Simulation summary

Calculations on the reaction O-Si(SiCl3)(OH)2* + H2O → O-Si(OH)3* + SiHCl3 (co-reactant's ligand exchange; following O-H* + Si2Cl6 → O-Si(SiCl3)Cl2* + HCl and then O-Si(SiCl3)Cl2* + H2O → O-Si(SiCl3)Cl(OH)* + HCl and then O-Si(SiCl3)Cl(OH)* + H2O → O-Si(SiCl3)(OH)2* + HCl; the grafted Si is bonded to one O of the surface; SiCl3 = trichlorosilyl) on (101)-oriented alpha-cristobalite SiO2 with a silanol number of 4.9 OH/nm2 (all single silanols) (1.63 nm² supercell) with r²SCAN+rVV10 yield a TS partial charge on the reacting H atom (Hirshfeld partitioning) of 0.17 e, a top of the slab's occupied states referenced to vacuum after the step once any gaseous product has left of -7.81 eV, an E_LUMO − E_vac of the slab after reaction, with any gaseous byproduct removed of -1.54 eV and an outward dipole of the supercell after the reaction and removal of any gaseous by-product, minus that of the pre-reaction surface of 0.22 e Å.